dried a-SiO2 slab with a free OH coverage of 1.4 nm⁻² and strained Si exposed at the surface, C atom (in C2H5; bonded to 3 H and C) of reacted AlEt3 (split into C4H10Al (on O) and C2H5 (on Si)), at a coverage of 0.69/nm² by PBEsol ΔSCF on r2SCAN+rVV10 geometries (remark: its lab check passed, but had no case like this; one small patch, and a learned potential made the glass; the surface is metastable, as it has a lower form; other products may be lower) => C 1s binding energy (referenced to the vacuum level of the adsorbate-free surface, calibrated to one measured line) 290.59 eV
alpha-aluminium oxide (R-3c), Co at an interstitial site, total magnetization (μB): 0 for q = +3, 1 for q = +2, metastable minimum for q = +2 by DD-r2SCAN (remark: a lower electronic state was found; such values missed their lab check) => lattice relaxation energy in charge state +3, starting from the relaxed structure of charge state +2 1.64 eV, Huang–Rhys factor on the q = +3 potential energy surface, starting from the q = +2 structure 20, 1D effective phonon energy ħΩ, charge +3, +3/+2 CCD 77 meV, lattice relaxation energy in charge state +2, starting from the relaxed structure of charge state +3 1.75 eV, Huang–Rhys factor on the q = +2 potential energy surface, starting from the q = +3 structure 21, 1D effective phonon energy ħΩ, charge +2, +3/+2 CCD 77 meV
Zr (P63/mmc), interstitial O at the I2 stacking fault on (0001) by DFT (r2SCAN) => dNN(O), lowest-energy fault site 2.241 Å, distance between O and its closest neighboring atom, far from the fault 2.268 Å, relaxation volume at a bulk-like site far from the fault plane 2.9 Å^3
amorphous HfO2 bearing 6.7 OH per nm², with adsorbed N2O, molecularly adsorbed at 0.84 per nm² by r2SCAN+rVV10 (remark: one small patch, and a learned potential made the glass) => shortest adsorbate–surface N–Hf distance 2.83 Å, largest change in nitrogen-oxygen bond length on adsorption -0.003 Å, maximum adsorption-induced N–N bond length change -0.001 Å
NbOI2-structured monolayer NbOCl2, at -2% strain along the halogen-bridged axis with the other axis held, in a form with no polar shift, on the polar form's lattice by DFT (LDA) (remark: not checked against measurements) => energy relative to the polar phase 4.04 meV per 8-atom cell
diamond cubic elemental silicon (Fd-3m), N substitutional, charge -1, atom: Si with 1 N at 1.83 Å and 3 Si at 2.35 to 2.43 Å, 1.8 Å from the defect by r2SCAN ΔSCF (remark: such values missed their lab check; one k-point can split like atoms by about 0.3 eV; the frozen core may make Si's shifts 10 to 20% too large) => Si 2p XPS chemical shift relative to the defect-free host 0.64 eV, initial-state Si 2p binding-energy shift with respect to the pristine crystal 0.58 eV, core-hole screening component of the silicon 2p XPS chemical shift vs. the defect-free crystal 0.06 eV
an isolated pair of neutral Ag and Os atoms, lowest electronic state found, classical scattering by the repulsive part of the potential, by centre-of-mass energy by scalar-relativistic ωB97M-V (remark: not checked against measurements) => cross section for momentum transfer at an energy of 100 eV 5.21 Å², cross section for momentum transfer at an energy of 300 eV 3.43 Å², cross section for momentum transfer at an energy of 1000 eV 2.03 Å², cross section for momentum transfer at an energy of 3000 eV 1.15 Å²
NiAl (nickel monoaluminide) (Pm-3m), diffusion of interstitial Br by PBEsol + harmonic transition-state theory on rescaled r2SCAN geometries and vibrations (remark: not checked against measurements; the small cell strains the interstitial, raising its energy; the small cell strains the saddle, raising its energy; most of the impurity would be trapped at vacancies, so a measured diffusivity would be lower) => base-10 logarithm of the diffusivity D (m²/s) at 100 °C -12.3, base-10 logarithm of the diffusivity D (m²/s) at 400 °C -10.0, base-10 logarithm of the diffusivity D (m²/s) at 800 °C -8.9, activation energy for diffusion from the Arrhenius slope at 400 °C 0.38 eV, log₁₀[D₀/(m² s⁻¹)] at 400 °C -7.2
gaseous GeF2Cl⁺, singlet, cation of: chlorodifluorogermyl radical by ωB97X-D3(BJ) => harmonic vibrational wavenumber (mode 1 of 6, in increasing order) 169 cm⁻¹, harmonic vibrational wavenumber (mode 2 of 6, in increasing order) 200 cm⁻¹, harmonic vibrational wavenumber (mode 3 of 6, in increasing order) 228 cm⁻¹, harmonic vibrational wavenumber (mode 4 of 6, in increasing order) 533 cm⁻¹, harmonic vibrational wavenumber (mode 5 of 6, in increasing order) 835 cm⁻¹, harmonic vibrational wavenumber (mode 6 of 6, in increasing order) 875 cm⁻¹
C (Fd-3m), O on C's site, charge +1, 1 unpaired electron, no free-carrier scattering, 1e20 defects/cm³ by PBEsol (partly with r2SCAN force constants) + T-matrix and Boltzmann transport (remark: the same calculation in r2SCAN missed its lab check on dopants that give free carriers; leaves out scattering by the defect's spin or reorientation; from a small supercell, whose images affect the defect strongly) => suppression of the phonon thermal conductivity at room temperature 63 %, additional thermal resistivity at room temperature 0.74 m K/kW
gas-phase reaction Ru3(CO)12 → 3 Ru(CO)4 by r2SCAN+rVV10//PBE0-D3(BJ) (remark: not checked against measurements) => ΔH_diss at 298 K 392.2 kJ/mol
gas-phase dissociative electron attachment e⁻ + SiH3Ph → SiH3⁻ + Ph by CCSD(T)//ωB97X-D3(BJ) (remark: not checked against measurements) => Eth (thermochemical, 0 K) 2.79 eV
a Si dangling bond (backed by three Si) near the interface of Al2O3 on Si(001), 0.9 Å into the Si from interface 1, the upper (001) face of Si against Al2O3, total charge +1, reaction: Si-H + H in a bond of the channel → bare Si + H2 by HISS (remark: one path at one site in one model; an end point may not be fully relaxed; more than one step, with one saddle converged; the path dips below its start; the same calculation in HSE06 missed its lab check) => Ea (forward) 0.49 eV
gas-phase dissociative electron attachment e⁻ + Si(OMe)3(OEt) → Si(OMe)3⁻ + OEt by r2SCAN-D4//ωB97X-D3(BJ) (remark: not checked against measurements; a structure keeps a stray imaginary mode) => Eth (thermochemical, 0 K) 3.72 eV
clean Ru(0001), reaction C6H15O3Si* + H2 → Si(nPr)(OMe)3 + H* at a full inhibitor layer of trimethoxy(propyl)silane (bound by Si(nPr)(OMe)3 → SiC6H15O3* + ½ H2; 1.9 per nm²), 1.57 nm² supercell, gas pressure 10 Pa by transition-state theory on rev-vdW-DF2//r2SCAN+rVV10 (remark: r2SCAN+rVV10 missed its lab check on layers' densities and losses; the reference surface relaxed to a lower form) => Arrhenius activation energy for product desorption into the gas phase at 250 °C 0.90 eV, lg(k_des/s⁻¹) for gaseous product desorption, T = 250 °C 11.1
amorphous HfSiO4 network, reaction Hf-O + HCl → Hf-Cl + H-O of one molecule with one Hf-O bond, at one 1.99 Å bond in a linkage with Hf–O–Si angle 109°, chosen for a low saddle-point energy, nearest neighbours 5 O for the attacked Hf and 1 Si plus 1 Hf for the leaving O by rev-vdW-DF2 on r2SCAN+rVV10 geometries (remark: the same calculation in r2SCAN+rVV10 missed its lab check on reaction energies; a learned potential made the glass; other bonds change too; the search is unsure in glasses with a metal; the attacked bond doesn't fully break) => ΔE_rxn (vs. free molecule + empty glass, negative = favourable) -0.71 eV
gas-phase conversion of TaF5 to Ta(HCOO)F4 via protonolysis by HCOOH with release of HF by PW6B95-D3(BJ)//ωB97X-D3(BJ) (remark: the same calculation in ωB97M-V missed its lab check on transition metals' reaction enthalpies) => ΔH of reaction at 298 K 0.6 kJ/mol
a-In-Zn-O (cation ratio In:Zn = 1:3), O atom (bonded to 1 In and 3 Zn; 3.49 Å from the defect) at an O vacancy (charge +2; the missing O was bonded to 2 In and 2 Zn; nearest metals Zn at 1.8 Å, Zn at 2.4 Å, In at 2.6 Å, Zn at 2.6 Å and In at 2.7 Å) by LAK on r2SCAN geometries (remark: such values missed their lab check; a learned potential made the glass) => C_Q(¹⁷O) -2.17 MHz
complexation reaction [MoOF3(HF)(H2O)] + HF ⇌ [MoF5(H2O)] + H2O in aqueous medium by ωB97M-V/SMD//B3LYP-D4 with no outer waters (remark: not checked against measurements, and ωB97M-V/SMD's mean absolute error on binding constants is 8.1 log units) => decimal logarithm of the equilibrium constant K at 25 °C -6.2, ΔG° of reaction at 25 °C 35.6 kJ/mol
Si at the coincidence interface of Cu(111) with Ru(0001), substituting on the most open Cu site, one solute atom per 0.72 nm², matched at 13:12 surface cells, rotated by 16.1°, Ru strained by -2.7% and -2.7% by DFT (r2SCAN) (remark: not checked against measurements; an idealized interface, with no sites tried inside the Ru) => segregation energy from substitutional solution in bulk copper (negative when the solute is bound) -0.39 eV
amorphous mixed oxide of indium, gallium and zinc in the atomic proportions 1:3:6, Zn atom (bonded to 5 O; to 4 O without the defect; 3.95 Å from the defect) at an O vacancy holding one H (charge -1; as H on metal; the missing O was bonded to 1 In, 1 Ga and 1 Zn; nearest metals Ga at 2.1 Å, Zn at 2.3 Å, Zn at 3.1 Å, In at 3.4 Å and Zn at 3.5 Å) by DFT (r2SCAN) (remark: such values missed their lab check; a learned potential made the glass; it may ionize in a larger cell; metals trap two of the electrons, and in HSE06 such forms are almost never as stable as charge +1) => C_Q(⁶⁷Zn) -19.8 MHz, electric-field-gradient (EFG) asymmetry η 0.13
amorphous In-Ga-Zn oxide (In:Ga:Zn = 4:1:1), In atom (bonded to 6 O at 2.10 to 2.53 Å), defect-free, quenched sample 4 by LAK on r2SCAN geometries (remark: such values missed their lab check, which had only other elements; a learned potential made the glass) => QCC C_Q for In-115 -107 MHz
slab model of the orthorhombic Pca21 ZrO2 (010) surface (free-standing, 6 cation layers), bare slab, in-plane cell relaxed, areas taken before relaxation, polar axis [001] by r2SCAN on r2SCAN+rVV10 geometries (remark: not checked against measurements) => γ_surf (mean of both faces) 1.84 J m⁻², excess energy over the monoclinic bulk crystal (space group P21/c) 563.3 meV per cation, polymorph energy of the bulk from which the slab was cut, measured from the monoclinic (P21/c) bulk 50.0 meV per cation, abs. face-to-face vacuum-level offset 0.00 eV
wurtzite ZnO (P63mc), F on O's site next to a vacancy of Zn, charge 0, spin 1/2, about C1 symmetry, nucleus: Zn with 4 O at 1.93 to 2.01 Å, 2.01 Å from the atom with the most spin by DD-PBE0 on HSE06 geometries => ⁶⁷Zn quadrupolar coupling constant CQ 16.2 MHz, spin-up minus spin-down electron count in the atom's Voronoi cell 0.009 electrons
one Kr atom on free-standing graphene with a six-atom hole (one ring) by HSE06-D3(BJ) on r2SCAN+rVV10 geometries (remark: r2SCAN+rVV10 missed its lab check on the few such cases measured; partly strain, at r2SCAN+rVV10's lattice constant) => energy at the translocation transition state relative to the isolated gas species and membrane 0.45 eV, ΔE‡ for passage through the sheet from the physisorption well 0.62 eV
Si3H8 adsorbed on δ-Ni2Si(100) (b < a < c setting) with Ni termination by rev-vdW-DF2 (remark: this method missed its lab check on binding energies; an adsorbate has partly split) => Gibbs free energy change on adsorption (harmonic) at 200 °C and 10 Pa -2.08 eV, Gibbs free energy change on adsorption (harmonic) at 300 °C and 10 Pa -1.77 eV, Gibbs free energy change on adsorption (harmonic) at 400 °C and 10 Pa -1.47 eV
vacant O site with H and F introduced, near the interface of amorphous Al2O3 on amorphous InGaZnO4, within non-crystalline InGaZnO4, 0.7 Å from interface no. 2 by DFT (r2SCAN) (remark: one site in one model; a lower structure may be missing; an unsure charge correction; not checked against measurements) => binding energy (positive if bound) relative to a free H atom and a free F atom (charge +2 before and after) 9.23 eV, binding energy (positive if bound) relative to a free H atom and a free F atom (Fermi level at the VBM of amorphous InGaZnO4) 9.23 eV, binding energy (positive if bound) relative to a free H atom and a free F atom (Fermi level at mid-gap of amorphous InGaZnO4) 9.23 eV, binding energy (positive if bound) relative to a free H atom and a free F atom (Fermi level at the CBM of amorphous InGaZnO4) 9.23 eV
bare amorphous InGaZnO4 substrate, In atom (bonded to 3 N, and to 2 O of the surface) of intact adsorbed In(NMe2)3, at a coverage of 0.86/nm² by r2SCAN+rVV10 (remark: one small patch, and a learned potential made the glass) => shortest In–N bond length 2.24 Å, length of the longest indium–nitrogen bond 2.31 Å, shortest In–O_surf bond distance 2.14 Å, maximum bond length r_max(In–O_surf) 2.18 Å, height h above the top non-H atom of the adsorbate-free slab 0.1 Å
a-In-Ga-Zn-O (In:Ga:Zn = 1:1:4) containing an H_i defect, charge state -1, H bonded to two Zn atoms (1.64 and 1.78 Å), closest O 2.54 Å away from H by DFT (r2SCAN) (remark: a learned potential made the glass; this method's wavenumbers just missed their lab check) => maximum harmonic vibrational wavenumber of H 1540 cm⁻¹, net Bader charge of H -0.44 e
wurtzite GaN (P63mc), interstitial Au, in the lowest form on its migration path by DFT-PBEsol (remark: not checked against measurements) => lowest eigenvalue of the elastic dipole tensor in charge state +1, with the Fermi level at the VBM (positive for lattice expansion) 22.6 eV, middle eigenvalue of the elastic dipole tensor, charge state +1, EF at the valence band maximum (positive for lattice expansion) 25.4 eV, largest principal value of the elastic dipole tensor in charge state +1 with the Fermi level at the VBM (positive for lattice expansion) 34.8 eV
Ru_1 on Mo(100) by transition-state theory on r2SCAN+rVV10 with PBEsol's prefactor (remark: this method missed its lab check on barriers; the slab's magnetism may be an artefact) => Γ_hop per path in the second easiest direction at 25 °C 9.1e-11 s⁻¹, Γ_hop per path in the second easiest direction at 100 °C 2.8e-06 s⁻¹, Γ_hop per path in the second easiest direction at 250 °C 0.36 s⁻¹, Γ_hop per path in the second easiest direction at 400 °C 250 s⁻¹
clean Rh(111), O atom (in C4O4W; bonded to C; one of 3 alike) of reacted W(CO)6 (split into C4O4W (on Rh) and 2 × CO (on Rh)), at a coverage of 1.01/nm² by r2SCAN on r2SCAN+rVV10 geometries (remark: other products may be lower) => O Bader charge (ground state) -1.10 e, max–min spread in initial-state O 1s chemical shifts among like atoms 0.28 eV